Computed values

Calculations on W<sub>2</sub>MoS<sub>8</sub>O [Cmmm] with PET-OMAD-S (machine-learned potential) (remark: doubtful: the cell and its end members may not have kept one structure) yield an energy of mixing from W2MoO9 and W2MoS9 in the Cmmm structure of 175.4 meV/atom.